Computed values

4H-SiC, B-Sc pair (B_Si–Sc_Si), 4H structure, charge state 0, at the silicon site coordinated by 4 carbon atoms at 1.88 to 1.89 Å by DFT (r2SCAN) (remark: such values missed their lab check) → defect-induced change in the 2p binding energy of one silicon atom 4.0 Å from the center of the defect (initial-state model, relative to the perfect crystal) -0.09 eV, defect-induced change in the 2p binding energy of one silicon atom 4.4 Å from the center of the defect (initial-state model, relative to the perfect crystal) 0.89 eV, defect-induced change in the 1s binding energy of one carbon atom 6.1 Å from the center of the defect (initial-state model, relative to the perfect crystal) 0.44 eV